Calculated properties

According to rev-vdW-DF2, tBuCOOH adsorbed on bare Cu(111) (coverage 1.14 per nm², intact) has a shortest bond from adsorbate O to surface Cu of 2.11 Å.